{"compound": "alpha-tungsten silicide", "method": "rev-vdW-DF2", "electronic density of states near the Fermi level (within about 0.2 eV) [states/eV per atom]": 0.092}
{"compound": "Nb2CN", "space_group": "Pmmn", "method": "GGA-PBEsol", "electronic density of states near the Fermi level (within about 0.2 eV) [states/eV per atom]": 0.415}
{"compound": "Si5C3", "space_group": "Pm", "method": "LAK", "electronic density of states near the Fermi level (within about 0.2 eV) [states/eV per atom]": 0.223}
{"compound": "CuZnPI", "space_group": "Pmm2", "system": "P = 1 GPa", "method": "DFT-LDA", "electronic density of states near the Fermi level (within about 0.2 eV) [states/eV per atom]": 0.369, "average Fermi velocity [10⁵ m/s]": 4.535}
{"compound": "BP", "space_group": "Fm-3m", "method": "GFN1-xTB (tight binding)", "electronic density of states near the Fermi level (within about 0.2 eV) [states/eV per atom]": 0.385, "average Fermi velocity [10⁵ m/s]": 11.15, "relative energy vs. the sphalerite-type polymorph [meV atom⁻¹]": 957.6}
{"compound": "TiPdSi4 (titanium palladium silicide)", "space_group": "Amm2", "system": "constrained to the TiNiSi4 lattice", "method": "GGA-PBE", "electronic density of states near the Fermi level (within about 0.2 eV) [states/eV per atom]": 0.558}
{"compound": "MnFeCo2 intermetallic", "space_group": "Cmm2", "method": "revPBE", "electronic density of states near the Fermi level (within about 0.2 eV) [states/eV per atom]": 1.268, "spin polarisation in the vicinity of the Fermi level [%]": -11.61, "maximum spin magnetic moment on a single atom [μ_B]": 2.602}
{"compound": "PbCdTe2 (lead cadmium telluride)", "space_group": "R-3m", "system": "-2.4% uniaxial strain parallel to [0001]", "method": "DFT-LDA", "electronic density of states near the Fermi level (within about 0.2 eV) [states/eV per atom]": 0.149, "strain-induced change in total energy [meV atom⁻¹]": 2.239, "uniaxial normal stress (compression negative) [GPa]": -1.003}